vacant As site close to the coherent, pseudomorphic Al₀.₂₅Ga₀.₇₅As/GaAs(001) interface, distance from interface 1 into GaAs = 6.4 Å, 4 bonds to Ga / TASK (remark: one site in one model; one charge is only metastable; the same calculation in HSE06 missed its lab check) / transition level above valence band of GaAs (+3/+2) -0.05 eV / transition level above valence band of GaAs (+3/+1) -0.22 eV / transition level above valence band of GaAs (+2/+1) -0.39 eV
La₂O₃(0001) (hexagonal, hydroxylated, 10.0 OH/nm²), surface O atom (bonded to 3 La, and to Al of the adsorbate; 0.8 Å below the adsorbate-free surface's top heavy atom) beside the adsorbed product of the step O-AlMe2* + H2O → O-AlMe(OH)* + CH4 (earlier: AlMe3 monomer binds at O-H and loses Me as CH4), adsorbed at a surface density of 0.83 × 10¹⁴ per cm² / PBEsol ΔSCF on r2SCAN+rVV10 geometries (remark: its lab check passed, but had no case like this; one of several forms of this termination; the surface is metastable, as it has a lower form; the product may have lower forms; a little less sure, as it converged slowly) / core-level O 1s binding energy (from the vacuum level of the adsorbate-free surface, calibrated to one measured line) 533.03 eV
boron nitride (BN) (P6₃/mmc, No. 194), hexagonal layered structure, (0001) plane sheared in [1-100], with the other stresses fully relaxed / optB88-vdW (remark: not checked against measurements) / engineering shear strain at the peak stress 8.8 %
gas-phase dissociative electron attachment e⁻ + MoO2(NH2)(iPr-amd) → MoO2(iPr-amd)⁻ + NH2, iPr-amd: N,N'-diisopropylacetamidinato / B2GP-PLYP-D3(BJ)//ωB97X-D3(BJ) (remark: not checked against measurements) / thermochemical threshold energy at 0 K 1.96 eV
α-cristobalite SiO2(101) with 4.9 single silanols per nm², reaction O-InMe2* + glycol → O-InMe(OCH2CH2OH)* + CH4 (co-reactant's ligand exchange; following O-H* + InMe3 → O-InMe2* + CH4; the grafted In is bonded to one O and one OH of the surface), 1.63 nm² cell / transition-state theory on r2SCAN+rVV10 (remark: this method missed its lab check on barriers) / log10 of the rate constant of crossing the barrier in s⁻¹ (from the adsorbed state, 100 °C) -0.9 / log10 of the rate constant of crossing the barrier in s⁻¹ (from the adsorbed state, 200 °C) 1.8 / log10 of the rate constant of crossing the barrier in s⁻¹ (from the adsorbed state, 300 °C) 3.6 / log10 of the rate constant of crossing the barrier in s⁻¹ (from the adsorbed state, 400 °C) 4.9
indium phosphide (InP), interstitial Al atom (Alᵢ), defect charge +2, spin moment 1 μB, 1×10²⁰ defects per cm³, phonon-electron scattering not included / r2SCAN + T-matrix and Boltzmann transport (remark: this method missed its lab check on dopants that give free carriers; the defect's scattering is probably a little low; leaves out scattering by the defect's spin or reorientation) / lattice thermal conductivity at 200 K 37.5 W/(m K) / lattice thermal conductivity at 400 K 20.6 W/(m K) / lattice thermal conductivity at 600 K 14.2 W/(m K)
decomposition of surface-bound SiF₂CH₃ to surface-bound SiFCH₃ and fluorine adatom on Pt(111) / r2SCAN+rVV10//rev-vdW-DF2 (remark: the same calculation in rev-vdW-DF2 missed its lab check) / activation barrier from the adsorbed reactant 1.64 eV
R3m phase of InGaZnO₄ with strontium impurities occupying 6.25% of the zinc lattice sites (7.7×10²⁰ per cm³), host crystal with unmixed Ga and Zn layers at its undoped r2SCAN lattice constants, regularly spaced neutral dopants on sites with mirror symmetry only, without spin-orbit effects / TASK on r2SCAN geometries (remark: not checked against measurements) / number of free carriers per dopant in the host's bands 0.00
a-HfO₂/a-In₂O₃ stack, O atom (bonded to 1 H at 1.00 Å, 1 Hf at 2.22 Å and 2 In at 2.31 to 2.35 Å; bonded to the added H; 0.7 Å into the amorphous In2O3 from the interface) at interstitial H (charge +1; 1.0 Å into the amorphous In2O3 from the interface) in a stack / HSE06 ΔSCF (remark: atoms' shifts narrowly missed their lab check; one small model of the interface) / core-level O 1s binding-energy shift (relative to the mean line inside the amorphous In2O3 without the defect) 1.46 eV
wurtzite AlN (P63mc), Tc on Al's site, charge +2, spin 1, about C3v symmetry, nucleus: Al with 4 N at 1.86 to 1.97 Å, 3.07 Å from the atom with the most spin, mean of 3 alike / r2SCAN on HSE06 geometries / quadrupole coupling eQVzz/h of ²⁷Al 10.3 MHz / net spin on the atom (in its Voronoi cell) 0.011 electrons
Si(110), with one H on each top Si atom, etch step (*Si)(*SiH)2Si• + IF5(g) → (*Si)(*SiH)2SiF + IF4(g) (the dangling bond taking F from IF5), 1.25 nm² cell / r2SCAN+rVV10 (remark: its k-points omit Γ, so the gap may be too wide) / highest occupied level of the slab (before the step, relative to vacuum) -5.07 eV / lowest unoccupied level of the slab (before the step, relative to vacuum) -3.87 eV / highest occupied level of the slab (after the step, with any gaseous product gone, relative to vacuum) -5.45 eV
amorphous oxide of In and Ga in the atomic ratio 1:1, O atom (neighbours Ga at 1.91 Å (which has 5 O), Ga at 1.93 Å (5 O), In at 2.31 Å (5 O), In at 2.50 Å (6 O); 2.71 Å from the defect) at interstitial H (charge -1; as H on metal; nearest metals In at 1.8 Å, In at 2.1 Å, Ga at 2.7 Å, In at 3.2 Å and Ga at 3.4 Å) / r2SCAN ΔSCF (remark: not checked against measurements; a learned potential made the glass; usually not the lowest form at this charge; includes a lasting rearrangement of the glass; without the cell's charged background, about 0.2 eV higher per unit of positive charge) / core-level O 1s binding-energy shift (relative to its element's mean in the defect-free film) -0.06 eV
HF₂⁻-mediated Si–O bond scission in the SiO₂ model cluster Si(OSiH₃)F₂-OSiH₃ in water, no additional explicit waters, 1 M etchant, associative pathway / ωB97M-V/SMD//B3LYP-D4 (remark: this method missed its lab check; with so few waters the barrier may be far off) / gas-phase electronic part of the Gibbs energy barrier at 25 °C 103.6 kJ/mol / continuum solvation part of the Gibbs energy barrier at 25 °C -32.4 kJ/mol / zero-point part of the Gibbs energy barrier at 25 °C -7.8 kJ/mol / thermal enthalpy part of the Gibbs energy barrier at 25 °C -2.6 kJ/mol / entropic (-TΔS) part of the Gibbs energy barrier at 25 °C 7.1 kJ/mol
rutile tin dioxide, W on the Sn site (W_Sn), charge +1, spin 1/2, about D2h symmetry, nucleus: Sn with 6 O at 2.06 to 2.11 Å, 3.73 Å from the atom with the most spin, mean of 4 alike / DFT-HSE06 (remark: sensitive to the k-mesh) / net spin on the atom (in its Voronoi cell) 0.005 electrons / net s spin on the atom (in its PAW sphere) 0.004 electrons / net p spin on the atom (in its PAW sphere) 0.002 electrons / net d spin on the atom (in its PAW sphere) 0.001 electrons
Pd hopping along the Ir/TiN coincidence interface (Ir(111) ∥ TiN(111), Ti-terminated), surface cell ratio 16:13, misorientation 13.9°, ε1 = 0.8% and ε2 = 0.8% in TiN / DFT-r2SCAN (remark: this method missed its lab check; an idealized interface; metastable, as the host can rebuild around the defect) / energy of the pair of substitutional Pd and a vacancy on Ir sites above the most stable state of Pd there 1.21 eV
cleavage of the Si–H bond in SiH(SiH₃)₂-H (Si cluster model) by aqueous HF₂⁻, 1 additional explicit water molecule(s), etchant 1 mol/L, associative pathway / ωB97M-V/SMD//B3LYP-D4 (remark: this method missed its lab check; with so few waters the separated reactants lie too high, so the etchant seems too reactive) / electronic energy of the intermediate relative to the separated reactants (adduct) 5.0 kJ/mol
monoclinic hafnium oxide (P2₁/c, No. 14), Ta on the Hf site neighboring Ca on the Hf site (Ta_Hf–Ca_Hf), lowest formation energy configuration for each q / DD-r2SCAN (remark: the supercell may bias an open shell's anisotropy; not checked against measurements) / lowest principal value of the elastic dipole (positive if it expands the crystal) (charge -2, Fermi level at the valence band top) 5.5 eV / middle principal value of the elastic dipole (positive if it expands the crystal) (charge -2, Fermi level at the valence band top) 6.8 eV / highest principal value of the elastic dipole (positive if it expands the crystal) (charge -2, Fermi level at the valence band top) 16.3 eV
interstitial F near the a-Al₂O₃/a-InGaZn₄O₇ interface, 5.3 Å inside a-Al₂O₃ from interface 1, Al coordination number 2 (q = +1) and 1 (q = -1) / TASK (remark: one site in one model; includes a wider rearrangement of the stack; involves a charge at which the stack's own anions bond to each other; its depth differs with its charge; the same calculation in HSE06 missed its lab check) / effective correlation energy U (charge 0) -0.16 eV
H_i in a-In-Al-O (In:Al = 2:1) / HISS (remark: a learned potential made the glass; not checked against measurements; in r2SCAN it would probably ionise first at some sites) / standard deviation over sites of the lowest single-hop barrier (charge -1, H moves among the metals) 0.36 eV
diamond(111), with one H on each top C atom, Mo atom (in ClMoO2; bonded to 2 O and Cl, and to C of the surface) of the adsorbed product of the step C-H* + MoO2Cl2 → C-MoO2Cl* + HCl, coverage 1.14 per nm² / PBEsol ΔSCF on r2SCAN+rVV10 geometries (remark: not checked against measurements; the product may have lower forms; less sure, as electrons probably drifted into a level that the hole pulls down; less sure for a transition metal in a compound) / core-level Mo 3d5/2 binding-energy shift (relative to Mo bonded to 2 O and 2 Cl in gaseous MoO2Cl2) -4.00 eV
C-type yttrium oxide, Hf on the Y site neighboring F on the O site (Hf_Y–F_O), charge -1, spin 1/2, on the Y site with 6 O at a mean 2.28 Å, about C1 symmetry, nucleus: O with 4 Y at 2.22 to 2.30 Å, 4.07 Å from the atom with the most spin / PBEsol on HSE06 geometries / isotropic ¹⁷O hyperfine coupling a -14.4 MHz / axial ¹⁷O hyperfine coupling b (A∥ = a + 2b) -3.25 MHz / quadrupole coupling eQVzz/h of ¹⁷O 0.93 MHz / net spin on the atom (in its Voronoi cell) 0.064 electrons
scission of the Si-N bond of SiF₃-N(SiH₃)₂ (a Si3N4 model cluster) by OH⁻ in aqueous solution, 4 added explicit waters, c(etchant) = 1 mol/L, associative path instead of the lowest path located / LC-ωPBE-D3(BJ)/SMD//B3LYP-D4 (remark: this method missed its lab check; rough, as a constrained structure stands in for a saddle; ωB97M-V's Si-N barriers are far below those from measured etch rates) / Gibbs energy barrier at 25 °C (largest rise from the reactants or any minimum reached first) 76.7 kJ/mol
tetragonal (P42/nmc) Hf0.5Zr0.5O2 with Ba on 3.12% of the cation sites and compensating vacancies on 1.56% of the O sites, clamped to the polar phase's (001) plane at -3% biaxial strain, in its own lowest orientation, one quasi-random Zr16Hf15BaO63 cell / DFT-PBEsol (remark: the same calculation in r2SCAN+rVV10 missed its lab check; the tetragonal cell is distorted, and is tetragonal only on average) / energy relative to the polar Pca21 film 13.4 meV per formula unit
the reaction Ti(N(CH3)2)3(Cp)* → Ti(cyclo[CCHCHCHCH])(N(CH3)2)3* + H* on Si-terminated C54-TiSi2(111) precovered with 2.8 (Cp) per nm², 1.82 nm² cell / harmonic transition-state theory on optB88-vdW//rev-vdW-DF2 (remark: the same calculation in rev-vdW-DF2 missed its lab check on clean surfaces' barriers; may be too fast, as any rise to the separated fragments isn't counted) / log10 of the forward rate constant in s⁻¹ (200 °C) -5.7 / log10 of the forward rate constant in s⁻¹ (300 °C) -3.0 / log10 of the forward rate constant in s⁻¹ (400 °C) -1.0 / log10 of the reaction probability per collision from the gas (300 °C, if the layer doesn't block it) -13.1
reaction TiCp2* + H* → Ti(Cp)* + CpH* on Si-terminated TiSi(210) (axes b < c < a) / r2SCAN+rVV10//rev-vdW-DF2 (remark: this method puts whole depositions too far uphill; the surface itself rearranges) / reaction energy (each species adsorbed separately) 0.47 eV
the reaction cyclo[CH(SiI2)CHCHCHCH]* → (Cp)* + SiI2* on Co/Si-terminated CoSi2(110) / rev-vdW-DF2 (remark: this method missed its lab check; further bonds break past the saddle) / activation barrier from the adsorbed reactant 0.73 eV
vacant As site close to the coherent, pseudomorphic In₀.₅Ga₀.₅P/GaAs(001) interface, distance from interface 1 into GaAs = 4.9 Å, 4 bonds to Ga / DFT-HSE06 (remark: one site in one model; shallow levels aren't counted; the defect moves or rebonds away from this site) / stable charge with the Fermi level at the VBM of GaAs 1 e / stable charge with the Fermi level at the CBM of GaAs -3 e
ordered AlSb₀.₅As₀.₅ (P-4m2, No. 115), W on the Al site (W_Al), ordered alloy / r2SCAN+rVV10 / distance from the W atom to its nearest neighbour, As (charge +1) 2.49 Å / displacement of the W atom from the lattice site (charge +1) 0.09 Å / distance from the W atom to its nearest neighbour, As (charge 0) 2.52 Å / displacement of the W atom from the lattice site (charge 0) 0.22 Å
germanium vacancy close to the interface between SiO₂ and Si₀.₅Ge₀.₅(001) strained to the Si lattice constant, depth in Si₀.₅Ge₀.₅ = 2.1 Å relative to interface 1, first-shell neighbours 2×Ge, 2×Si / TASK (remark: one site in one model; one charge is only metastable; the defect moves or rebonds away from this site; includes a wider rearrangement of the stack; the carrier is trapped on other atoms nearby; its rebonding leaves an atom further out short of a bond; the same calculation in HSE06 missed its lab check) / transition level above valence band of Si0.5Ge0.5 (0/-1) -0.15 eV
amorphous InGaZnO_x (In/Ga/Zn molar ratio 1/2/1), In atom (with a share of the trapped electrons; neighbours O at 2.11, 2.25, 2.40 and 2.42 Å; nearest metal Ga at 2.63 Å; 1.39 Å from the defect) at an O vacancy with one H 3.9 Å away (charge -1; as H on metal; the missing O was bonded to 1 In and 2 Ga; the metals nearest to the vacant site are In at 1.4 Å, Ga at 1.7 Å, Zn at 2.2 Å, Ga at 2.8 Å and Zn at 3.6 Å) / r2SCAN ΔSCF (remark: not checked against measurements; a learned potential made the glass; metals trap two of the electrons, and in HSE06 such forms are almost never as stable as charge +1; without the cell's charged background, about 0.2 eV higher per unit of positive charge) / core-level In 3d binding-energy shift (relative to its element's mean in the defect-free film) 0.15 eV
amorphous oxide of In and Ga in the atomic ratio 1:5, O atom (bonded to 2 In and 1 Ga; 2.51 Å from the defect) at interstitial H (charge +1; as a hydroxyl; nearest metals Ga at 2.3 Å, Ga at 2.5 Å, Ga at 2.6 Å, Ga at 2.7 Å and Ga at 2.9 Å) / LAK on r2SCAN geometries (remark: such values missed their lab check; a learned potential made the glass) / quadrupole coupling C_Q of ¹⁷O 4.65 MHz
gas-phase insertion reaction of GeH₂ with RhCl₃ giving Rh(GeH₂Cl)Cl₂ / transition-state theory with Eckart tunneling on r2SCAN-D4//ωB97X-D3(BJ) (remark: the same calculation in ωB97M-V missed its lab check on rates; in ωB97M-V at 300 °C it's limited by collisions, so only an upper bound; a ground state's spin is unsure; needs a change of spin, so may be far slower; overstated, as the saddle lies below the reactants; may be far slower at low pressure) / log10 of the rate constant in cm³ molecule⁻¹ s⁻¹ (100 °C, singlet path, high-pressure limit) -9.5 / log10 of the rate constant in cm³ molecule⁻¹ s⁻¹ (200 °C, singlet path, high-pressure limit) -9.5 / log10 of the rate constant in cm³ molecule⁻¹ s⁻¹ (300 °C, singlet path, high-pressure limit) -9.4 / log10 of the rate constant in cm³ molecule⁻¹ s⁻¹ (400 °C, singlet path, high-pressure limit) -9.4